DFT results

Formula & Space group & Case & Theory & Remark & Result \\
\hline
ZrNbSe4 & P2/m & sheet, 2 layers & r2SCAN+D3(BJ) & - & density of states within about 0.2 eV of the Fermi energy 0.435 states/eV per atom \\
Fe5Ir & P4/mmm & (110) surface, 7.9 Å film & GGA-PBEsol & - & density of states within about 0.2 eV of the Fermi energy 1.283 states/eV per atom; DOS spin polarization near E$_{F}$ -2.14 %; largest on-site spin moment 2.714 μB \\
Ba5CaMg4 & P4/mmm & - & MS0 & - & density of states within about 0.2 eV of the Fermi energy 1.038 states/eV per atom \\
Ag$_{2}$H$_{2}$F$_{5}$(100) surface & #71 & 3.5 Å film & r²SCAN & - & density of states within about 0.2 eV of the Fermi energy 0.391 states/eV per atom \\
In$_{3}$Rh$_{2}$La$_{3}$(010) surface & #12 & 4.8 Å film & HSEsol & - & density of states within about 0.2 eV of the Fermi energy 0.729 states/eV per atom \\
Pt3Au & Pmmm & (110) surface, 11.4 Å film & r²SCAN & - & density of states within about 0.2 eV of the Fermi energy 1.482 states/eV per atom \\
Cu$_{2}$ScSi(001) surface & #63 & 6.3 Å film & BEEF-vdW & - & density of states within about 0.2 eV of the Fermi energy 0.641 states/eV per atom \\
Sc4Pt2CuZn & R-3m & (11-20) surface, 9.2 Å film & HISS & - & density of states within about 0.2 eV of the Fermi energy 0.559 states/eV per atom \\
NiRh$_{5}$(110) surface & #123 & 7.5 Å film & HSE12 & - & density of states within about 0.2 eV of the Fermi energy 1.052 states/eV per atom \\
CaNi4Si6 & I-42m & (001) surface, 8.4 Å film & r2SCAN+rVV10 & doubtful & density of states within about 0.2 eV of the Fermi energy 0.398 states/eV per atom \\
La2SeSTe4 & Amm2 & freestanding sheet, 1 monolayer & r2SCAN+D3(BJ) & - & density of states within about 0.2 eV of the Fermi energy 0.161 states/eV per atom \\
NiPt$_{3}$Ta(001) surface & #15 & 8.9 Å film & SOGGA & - & density of states within about 0.2 eV of the Fermi energy 1.051 states/eV per atom \\